| Compound | Case | Method | Remark | Initial-state oxygen 1s core-electron binding energy minus its mean value in the film without defects [eV] | ΔE<sub>B</sub>(O 1s, initial state) with respect to the same site in the defect-free cell [eV] |
|---|---|---|---|---|---|
| amorphous In-Ga oxide (In:Ga = 2:1) | O atom (of a hydroxyl; neighbours Ga at 1.92 Å (which has 4 O), Ga at 2.17 Å (5 O), In at 2.37 Å (6 O); H at 0.994 Å; 0.99 Å from the defect) at interstitial H (charge +1; as a hydroxyl; nearest metals Ga at 2.2 Å, Ga at 2.5 Å, In at 2.7 Å, In at 2.8 Å and Ga at 2.8 Å) | r2SCAN meta-GGA | not checked against measurements; a learned potential made the glass; without the cell's charged background, about 0.2 eV higher per unit of positive charge; with the core hole its sign may differ | 0.97 | 1.48 |
| amorphous InZnO_x (In/Zn = 5/1) | O atom (bonded to 3 In; 3.19 Å from the defect) at interstitial H (charge -1; as H on metal; nearest metals In at 1.9 Å, In at 2.0 Å, In at 2.9 Å, In at 3.1 Å and In at 3.3 Å) | r2SCAN meta-GGA | not checked against measurements; a learned potential made the glass; usually not the lowest form at this charge; includes a lasting rearrangement of the glass; without the cell's charged background, about 0.2 eV higher per unit of positive charge; with the core hole its sign may differ | -0.39 | 0.10 |
| amorphous indium gallium zinc oxide with an atomic ratio of In:Ga:Zn = 1:2:1 | O atom (bonded to 1 In and 2 Ga; to 1 In, 2 Ga and 1 Zn without the defect; 2.00 Å from the defect) at an O vacancy (charge +2; the missing O was bonded to 1 In and 2 Ga; nearest metals Ga at 2.1 Å, Ga at 2.3 Å, In at 3.2 Å, In at 3.4 Å and Ga at 3.5 Å) | r2SCAN meta-GGA | not checked against measurements; a learned potential made the glass; the structure isn't a minimum in HSE06; includes a lasting rearrangement of the glass; without the cell's charged background, about 0.2 eV higher per unit of positive charge; with the core hole its sign may differ | -0.03 | 0.24 |
| amorphous GaZnO_x (Ga/Zn = 5/1) | O atom (bonded to 2 Ga and 1 Zn; 3.28 Å from the defect) (the higher in shift of 2 such) at an O vacancy (charge +2; the missing O was bonded to 3 Ga and 1 Zn; nearest metals Ga at 1.9 Å, Ga at 2.3 Å, Zn at 2.5 Å, Ga at 2.8 Å and Ga at 3.0 Å) | r2SCAN meta-GGA | not checked against measurements; a learned potential made the glass; includes a lasting rearrangement of the glass; without the cell's charged background, about 0.2 eV higher per unit of positive charge; with the core hole its sign may differ | -0.14 | 0.07 |
| amorphous InZnO_x (In/Zn = 1/2) | O atom (of a hydroxyl; neighbours Zn at 1.92 Å (which has 4 O), Zn at 2.04 Å (4 O), In at 2.35 Å (6 O); H at 1.000 Å; 1.0 Å from the defect) at interstitial H (charge -1; as a hydroxyl; nearest metals Zn at 2.3 Å, Zn at 2.4 Å, In at 2.8 Å, Zn at 3.0 Å and In at 3.0 Å) | r2SCAN meta-GGA | not checked against measurements; a learned potential made the glass; it may ionize in a larger cell; metals trap two of the electrons, and in HSE06 such forms are almost never as stable as charge +1; without the cell's charged background, about 0.2 eV higher per unit of positive charge; with the core hole its sign may differ | 0.66 | 0.80 |
| amorphous indium gallium zinc oxide with an atomic ratio of In:Ga:Zn = 1:4:1 | O atom (bonded to 1 In and 2 Ga; 2.94 Å from the defect) at interstitial H (charge +1; as a hydroxyl; nearest metals Ga at 2.5 Å, Ga at 2.5 Å, Ga at 2.8 Å, Ga at 2.8 Å and In at 3.0 Å) | r2SCAN meta-GGA | not checked against measurements; a learned potential made the glass; without the cell's charged background, about 0.2 eV higher per unit of positive charge; with the core hole its sign may differ | -0.08 | 0.03 |
| amorphous In-Ga-Zn oxide (In:Ga:Zn = 3:1:1) | O atom (bonded to 4 In; 3.57 Å from the defect) at an O vacancy with one H 2.8 Å away (charge -1; as H on metal; the missing O was bonded to 3 In and 1 Ga; the metals nearest to the vacant site are Ga at 1.4 Å, In at 2.0 Å, In at 2.5 Å, In at 3.6 Å and Ga at 3.9 Å) | r2SCAN meta-GGA | not checked against measurements; a learned potential made the glass; metals trap two of the electrons, and in HSE06 such forms are almost never as stable as charge +1; without the cell's charged background, about 0.2 eV higher per unit of positive charge; with the core hole its sign may differ | -0.07 | -0.09 |
| amorphous In-Ga-Zn oxide (In:Ga:Zn = 2:1:1) | O atom (bonded to 1 In, 1 Ga and 1 Zn; 2.79 Å from the defect) at an O vacancy with one H 2.1 Å away (charge -1; as H on metal; the missing O was bonded to 2 In and 1 Ga; the metals nearest to the vacant site are Ga at 1.5 Å, In at 1.7 Å, In at 2.3 Å, Ga at 3.8 Å and In at 3.9 Å) | r2SCAN meta-GGA | not checked against measurements; a learned potential made the glass; metals trap two of the electrons, and in HSE06 such forms are almost never as stable as charge +1; without the cell's charged background, about 0.2 eV higher per unit of positive charge; with the core hole its sign may differ | -0.14 | -0.04 |
| amorphous In-Ga-Zn oxide (In:Ga:Zn = 2:1:3) | O atom (bonded to 2 In and 3 Zn; to 1 In and 3 Zn without the defect; 3.54 Å from the defect) at an O vacancy holding one H (charge +1; as H on metal; the missing O was bonded to 1 Ga and 3 Zn; nearest metals Zn at 1.8 Å, Zn at 2.0 Å, Zn at 2.3 Å, Ga at 2.9 Å and Zn at 3.4 Å) | r2SCAN meta-GGA | not checked against measurements; a learned potential made the glass; without the cell's charged background, about 0.2 eV higher per unit of positive charge; with the core hole its sign may differ | -0.27 | 0.13 |
| amorphous InZnO_x (In/Zn = 2/1) | O atom (bonded to 3 In and 1 Zn; 3.75 Å from the defect) at interstitial H (charge -1; as a hydroxyl; nearest metals Zn at 2.2 Å, In at 2.3 Å, In at 2.4 Å, In at 2.6 Å and Zn at 2.7 Å) | r2SCAN meta-GGA | not checked against measurements; a learned potential made the glass; it may ionize in a larger cell; metals trap two of the electrons, and in HSE06 such forms are almost never as stable as charge +1; includes a lasting rearrangement of the glass; without the cell's charged background, about 0.2 eV higher per unit of positive charge; with the core hole its sign may differ | 0.68 | 0.07 |
| amorphous InGaZnO4 of low density (5.53 g/cm³) | O atom (bonded to 2 In and 1 Zn; 3.62 Å from the defect) at interstitial H (charge +1; as a hydroxyl; nearest metals Ga at 2.3 Å, Zn at 2.3 Å, Zn at 2.7 Å, Ga at 2.8 Å and In at 3.0 Å) | r2SCAN meta-GGA | not checked against measurements; a learned potential made the glass; without the cell's charged background, about 0.2 eV higher per unit of positive charge; with the core hole its sign may differ | -0.03 | 0.49 |
| amorphous indium gallium zinc oxide with an atomic ratio of In:Ga:Zn = 3:2:1 | O atom (neighbours Ga at 1.78 Å (which has 4 O), In at 2.12 Å (5 O), In at 2.12 Å (6 O); 2.34 Å from the defect) at interstitial H (charge -1; as H on metal; nearest metals Ga at 1.6 Å, In at 2.3 Å, Zn at 2.7 Å, In at 2.8 Å and In at 3.3 Å) | r2SCAN meta-GGA | not checked against measurements; a learned potential made the glass; usually not the lowest form at this charge; without the cell's charged background, about 0.2 eV higher per unit of positive charge; with the core hole its sign may differ | 0.07 | -0.29 |